First-principles data

We ran DD-RSH-CAM on Gd on Ti's site in anatase TiO2 (I41/amd) and found that its d_min(Gd–O), q = +2 is 2.12 Å, its off-center displacement of Gd (charge state +2) is 0.13 Å, its d_min(Gd–O), q = +1 is 2.16 Å and its off-center displacement of Gd (charge state +1) is 0.16 Å.